1. Zr-Cu-Zn compound Zr<sub>2</sub>CuZn<sub>2</sub> [C2/m]: r2SCAN meta-GGA Zr 4d PDOS at E<sub>F</sub> (states/eV/Zr atom) 1.25, Cu 3d PDOS at E<sub>F</sub> (states/eV/Cu atom) 0.14, Zn 3d PDOS at E<sub>F</sub> (states/eV/Zn atom) 0.021